Calculated properties

Q: What does LAK give for LaPd2Ga (space group Pnma, No. 62) (r2SCAN-optimized geometry, lattice parameters a > b > c)?
A: The mean Fermi velocity is 3.77 ×10⁵ m/s.

Task: estimate the r2SCAN+SOC result for Hf5CuPb3 (space group P63/mcm, No. 193) (DFT-r2SCAN optimised crystal structure).
Answer: mean Fermi velocity 2.98 ×10⁵ m/s

Q: What does DFT-PBEsol give for CaPdPb (space group P-62m, No. 189) (DFT-r2SCAN optimised crystal structure)?
A: The mean Fermi velocity is 5.43 ×10⁵ m/s.

Q: What does r2SCAN+SOC give for K3Au5Pb (space group Imma, No. 74) (at the r2SCAN equilibrium geometry, lattice constants ordered a < c < b)?
A: The mean Fermi velocity is 5.03 ×10⁵ m/s.